Computed values

With PBE, we obtain for a neutral Ge antisite on the Ga site (GeGa) (next to 9 Ga and 3 Ge) in Ga3Ge2 [No. 166] (35-atom supercell) an avg. 1NN radial relaxation around the defect (+ outward, − inward) of -0.002 Å and a maximum host-atom displacement of 0.042 Å.
With PBE, we obtain for a neutral Ga antisite on the Sc site (GaSc) (site 2 of 4) in GaSc2N3 [No. 156] (36-atom supercell) an avg. 1NN radial relaxation around the defect (+ outward, − inward) of -0.096 Å and a maximum host-atom displacement of 0.099 Å.
With r2SCAN, we obtain for a neutral N vacancy (site 7 of 7) in Hf5ZrTiN7 [Cm] (42-atom cell) an avg. 1NN radial relaxation around the defect (+ outward, − inward) of 0.065 Å and a maximum host-atom displacement of 0.122 Å.
Calculations on a neutral vacant Li site (VLi) in β-lithium alanate (60-atom supercell) with PBEsol yield an avg. 1NN radial relaxation around the defect (+ outward, − inward) of 0.029 Å and a maximum host-atom displacement of 0.179 Å.